[r2SCAN] LiCd2 in P6_222, no. 180: plasma frequency anisotropy ω_p,mid/ω_p,max along the principal axes = 0.88, planar-surface α_s = 17 %, visible light transmittance of a film 10 nm thick = 22 %, negative of the ratio of the real to the imaginary part of the permittivity at 300 nm = 2.43, R at 300 nm = 77 %, difference in reflectivity between polarization directions at a wavelength of 300 nm = 6 points
[r2SCAN+rVV10] PtTe6 in R-3: plasma frequency anisotropy ω_p,mid/ω_p,max along the principal axes = 0.97, planar-surface α_s = 20 %, visible light transmittance of a film 10 nm thick = 19 %, negative of the ratio of the real to the imaginary part of the permittivity at 532 nm = 1.64, R at 532 nm = 81 %, difference in reflectivity between polarization directions at a wavelength of 532 nm = 1 points
[r2SCAN] CuPS in Pnma, no. 62 (remark: only rough, in a semimetal): plasma frequency anisotropy ω_p,mid/ω_p,max along the principal axes = 0.41
[r2SCAN] MgTi3N4 in I4/mmm: plasma frequency anisotropy ω_p,mid/ω_p,max along the principal axes = 1, planar-surface α_s = 47 %, visible light transmittance of a film 10 nm thick = 68 %, negative of the ratio of the real to the imaginary part of the permittivity at 633 nm = 0.01, R at 633 nm = 24 %, difference in reflectivity between polarization directions at a wavelength of 633 nm = 25 points
[r2SCAN] CaHfH4 in I4_1/amd, no. 141: plasma frequency anisotropy ω_p,mid/ω_p,max along the principal axes = 1, planar-surface α_s = 55 %, visible light transmittance of a film 10 nm thick = 68 %, negative of the ratio of the real to the imaginary part of the permittivity at 633 nm = 0.01, R at 633 nm = 33 %, difference in reflectivity between polarization directions at a wavelength of 633 nm = 2 points
[r2SCAN] Sc3GeSe2 in Immm: plasma frequency anisotropy ω_p,mid/ω_p,max along the principal axes = 0.91, planar-surface α_s = 59 %, visible light transmittance of a film 10 nm thick = 38 %, negative of the ratio of the real to the imaginary part of the permittivity at 633 nm = 0.00, R at 633 nm = 38 %, difference in reflectivity between polarization directions at a wavelength of 633 nm = 3 points
[r2SCAN+rVV10] tsumoite (bismuth monotelluride) (remark: only rough, in a semimetal): plasma frequency anisotropy ω_p,mid/ω_p,max along the principal axes = 1
[r2SCAN] MgHg2 in P6_222, no. 180: plasma frequency anisotropy ω_p,mid/ω_p,max along the principal axes = 1, planar-surface α_s = 22 %, visible light transmittance of a film 10 nm thick = 14 %, negative of the ratio of the real to the imaginary part of the permittivity at 300 nm = 2.18, R at 300 nm = 76 %, difference in reflectivity between polarization directions at a wavelength of 300 nm = 15 points
[r2SCAN] WRu3 in P-6m2: plasma frequency anisotropy ω_p,mid/ω_p,max along the principal axes = 1, planar-surface α_s = 30 %, visible light transmittance of a film 200 nm thick = 0.00 %, negative of the ratio of the real to the imaginary part of the permittivity at 555 nm = 0.00, R at 555 nm = 66 %, difference in reflectivity between polarization directions at a wavelength of 555 nm = 6 points
[r2SCAN] Dy3NiGe2 in Pnma: plasma frequency anisotropy ω_p,mid/ω_p,max along the principal axes = 0.68, planar-surface α_s = 51 %, visible light transmittance of a film 10 nm thick = 29 %, negative of the ratio of the real to the imaginary part of the permittivity at 800 nm = 0.00, R at 800 nm = 51 %, difference in reflectivity between polarization directions at a wavelength of 800 nm = 9 points
[r2SCAN] CaTi4N5 in R-3m, no. 166: plasma frequency anisotropy ω_p,mid/ω_p,max along the principal axes = 1, planar-surface α_s = 42 %, visible light transmittance of a film 200 nm thick = 2 %, negative of the ratio of the real to the imaginary part of the permittivity at 555 nm = 0.00, R at 555 nm = 16 %, difference in reflectivity between polarization directions at a wavelength of 555 nm = 8 points
[r2SCAN] Rb2K4O in I4/mmm, no. 139: plasma frequency anisotropy ω_p,mid/ω_p,max along the principal axes = 1, planar-surface α_s = 31 %, visible light transmittance of a film 10 nm thick = 92 %, negative of the ratio of the real to the imaginary part of the permittivity at 633 nm = 2.43, R at 633 nm = 68 %, difference in reflectivity between polarization directions at a wavelength of 633 nm = 3 points
[r2SCAN] La4Os6O19 in I23, no. 197 (remark: only rough, in a semimetal): plasma frequency anisotropy ω_p,mid/ω_p,max along the principal axes = 0.80
[r2SCAN] LuAu3In2 in P-3m1, no. 164: plasma frequency anisotropy ω_p,mid/ω_p,max along the principal axes = 0.93, planar-surface α_s = 24 %, visible light transmittance of a film 10 nm thick = 20 %, negative of the ratio of the real to the imaginary part of the permittivity at 633 nm = 0.84, R at 633 nm = 74 %, difference in reflectivity between polarization directions at a wavelength of 633 nm = 6 points
[r2SCAN] MgCu3 in Pm-3m, no. 221: plasma frequency anisotropy ω_p,mid/ω_p,max along the principal axes = 1, planar-surface α_s = 19 %, visible light transmittance of a film 10 nm thick = 52 %, negative of the ratio of the real to the imaginary part of the permittivity at 633 nm = 3.61, R at 633 nm = 87 %, difference in reflectivity between polarization directions at a wavelength of 633 nm = 0 points
[r2SCAN] Sn2SbTe in R-3m: plasma frequency anisotropy ω_p,mid/ω_p,max along the principal axes = 1, planar-surface α_s = 26 %, visible light transmittance of a film 10 nm thick = 12 %, negative of the ratio of the real to the imaginary part of the permittivity at 532 nm = 0.78, R at 532 nm = 75 %, difference in reflectivity between polarization directions at a wavelength of 532 nm = 1 points